First-principles data

rhombohedral RuCr$_3$Ta$_2$ (R$\bar{3}$m, No. 166)
functional: SCAN
DOS within ~0.2 eV of E$_F$: 1.344 states/eV per atom

rhombohedral Al$_3$Cu$_3$Ru (R3m, No. 160), +2% axial strain in the [11$\bar{2}$0] direction
functional: DFT (PBEsol)
average volume per atom: 13 Å3/atom

orthorhombic ordered Hf$_{0.5}$Ti$_{0.5}$VSi$_2$ (Pmmm, No. 47)
functional: DFT-LDA
DOS within ~0.2 eV of E$_F$: 0.680 states/eV per atom

hexagonal Ni$_7$Fe (P$\bar{6}$m2, No. 187)
functional: EAM (force field)
stiffness matrix element C44: 50.92 GPa
VRH Poisson's ratio: 0.306
longitudinal acoustic velocity (polycrystalline average): 5.245 km s⁻¹
polycrystalline shear wave velocity: 2.775 km s⁻¹
elastic Debye temperature θ$_D$: 414.4 K

cubic Cu$_4$AuHf (F$\bar{4}$3m, No. 216)
functional: RPA@r2SCAN
E$_{form}$: -0.3 eV/atom

cubic Co$_3$Si (Pm$\bar{3}$m, No. 221), (111)-layered antiferromagnetic order
functional: DFT (r2SCAN)
magnetic moment: 0.0 μ_B/atom

cubic double perovskite ZnUBa$_2$O$_6$
functional: PBEsol+U
average volume per atom: 15 Å3/atom

Ta2NbSe4 (Pm)
functional: PET-MAD-S 1.6 (machine-learned potential)
VRH shear modulus G: 47.94 GPa
Hill Young's modulus E$_H$: 118.4 GPa
VRH Poisson's ratio: 0.235
longitudinal acoustic velocity (polycrystalline average): 4.061 km s⁻¹
polycrystalline shear wave velocity: 2.390 km s⁻¹
elastic Debye temperature θ$_D$: 282.4 K

HfZrMo4O16 (C2), +1% biaxial strain in the (001) plane, other dimensions held
functional: DFT (PBEsol)
threshold energy for strong absorption (10 per micrometer): 3.320 eV
589 nm reflectivity: 19.60 %
RI at 589 nm: 2.589
optical constant k at λ = 589 nm: 0.000
RI at 193 nm: 2.127
optical constant k at λ = 193 nm: 1.263

tetragonal NbCsRb$_2$O$_4$ (I$\bar{4}$2m, No. 121)
functional: AM05
conduction-band effective mass: 0.55 m_e

tetragonal In$_2$Au$_4$Ca (I4/mmm, No. 139), -3% (100) biaxial strain
functional: PET-OMat-S (machine-learned potential)
average volume per atom: 21 Å3/atom

orthorhombic Sn$_3$Mg$_4$S$_7$ (Imm2, No. 44), at 0.5 GPa
functional: r2SCAN+D3(BJ)-ATM
calculated energy gap: 0.3 eV

hexagonal CaBaSbH (P6$_3$mc, No. 186)
functional: DFT (PBEsol)
E$_{form}$: -0.8 eV/atom

trigonal Ni$_2$CoV$_2$Si$_4$ (P3m1, No. 156)
functional: SCAN
magnetic moment: 0.2 μ_B/atom

gamma-lead tetragermanate
functional: HSE12s
calculated energy gap: 5.4 eV

chalcopyrite CdGeP2 (I-42d), +2.4% biaxial strain in the (110) plane
functional: hybrid DFT (HSE06)
calculated energy gap: 1.5 eV
lab value: unstrained CdGeP2 (chalcopyrite, I-42d): band gap = 1.72 eV (298 K, direct)

Ca2CuInO3S (P4/nmm)
functional: hybrid DFT (HSE06)
threshold energy for strong absorption (10 per micrometer): 4.147 eV
589 nm reflectivity: 14.35 %
RI at 589 nm: 2.220
optical constant k at λ = 589 nm: 0.019
RI at 193 nm: 2.234
optical constant k at λ = 193 nm: 0.833

molybdic oxide-II, +1.5% shear deformation between [100] and [010]
functional: r2SCAN+rVV10
median energy of optical transitions: 5.896 eV
elastic strain energy: 0.626 meV per atom
shearing stress: 1.071 GPa

orthorhombic ordered Sn$_{0.3}$Ge$_{0.4}$Si$_{0.3}$ (Imm2, No. 44), -0.75% (001) biaxial strain
functional: SevenNet-0 (machine-learned potential)
average volume per atom: 26 Å3/atom

trigonal Sc$_4$Sb$_2$SiP (P$\bar{3}$m1, No. 164)
functional: BEEF-vdW
DOS within ~0.2 eV of E$_F$: 0.365 states/eV per atom

tetragonal ZrV$_4$C$_4$ (I4/m, No. 87)
functional: PET-MAD-S 1.6 (machine-learned potential)
bulk modulus K: 203 GPa

orthorhombic Mo$_3$Ta (Immm, No. 71), +1% axial strain in the [001] direction
functional: DFT (PBEsol)
average volume per atom: 16 Å3/atom

monoclinic TaTiS$_2$Se$_2$ (C2/m, No. 12)
functional: HSE06+D3(BJ)
DOS within ~0.2 eV of E$_F$: 0.272 states/eV per atom

MgGeO3 (R-3), R-3 order with 62% unlike pairs
functional: DFT (r2SCAN)
E$_{rel}$ (reference: R$\bar{3}$ ordering, 25% unlike pairs): 169.3 meV per atom

tetragonal Rh$_{12}$Mn$_2$CrTi (I4/mmm, No. 139)
functional: PET-OMat-S (machine-learned potential)
lowest zone-centre optic mode frequency (negative when imaginary): 89.53 cm^-1

triclinic Si$_2$SO$_3$ (P1, No. 1), P1 atomic arrangement with 42% mixed pairs
functional: hybrid DFT (HSE06)
E$_{form}$: -2.3 eV/atom

trigonal Zn$_4$CdMgSe$_6$ (P3m1, No. 156), -0.75% axial strain in the [1$\bar{1}$00] direction
functional: PET-OMat-S+D3(BJ) (machine-learned potential)
average volume per atom: 24 Å3/atom

Li2MgSiTe4 (I-4)
functional: PET-OMat-S (machine-learned potential)
average volume per atom: 31 Å3/atom

rhombohedral ordered In$_{0.5}$Ga$_{1.5}$NAs (R3m, No. 160), at 4 GPa
functional: DFT (r2SCAN)
remark: doubtful: the cell's symmetry or starting geometry may have kept it from a lower structure
a-axis lattice constant: 3.596 Å
lattice constant c: 36.82 Å
density: 6.063 g/cm^3
average nearest-neighbor distance ⟨d$_{NN}$⟩: 2.155 Å
minimum first-shell coordination distance d$_{min}$ of In: 2.126 Å
first-shell In bond distance (max.): 2.126 Å

hexagonal CdZr$_4$C$_3$ (P6$_3$/mmc, No. 194)
functional: PET-OMAD-S (machine-learned potential)
remark: without LO-TO splitting
highest phonon wavenumber at q = 0 (without LO–TO splitting): 606 cm^-1

trigonal ordered In$_{0.5}$Al$_{0.5}$As (P3m1, No. 156), same cell size and shape as GaAlAs$_2$
functional: DFT-LDA
calculated energy gap: 0.7 eV

orthorhombic CuSrSe$_2$ (Cmcm, No. 63), -1.2% (001) biaxial strain
functional: DFT (PBEsol)
average volume per atom: 25 Å3/atom